Computed values

orthorhombic Cs₂LiSb [Cmcm] / HSE / formation energy from the elements -0.53 eV per atom
monoclinic Sr₂Sc₂O₅(010) surface [C2/m], 4.1 Å slab / BLYP / electron affinity (EA) 0.48 eV
orthorhombic SnSi₁₃ [Imm2], As on the Si site (site 1 of 7), sublattice concentration 1/26 / MGGAC / computed widest gap in the density of states around E_F 0.558 eV / computed energy separation between the highest filled and lowest empty states 0.000 eV
trigonal Ta₂WMoC₄(112̄0) surface [P3m1], 7.4 Å slab / GGA-PBEsol / computed E_gap 0.00 eV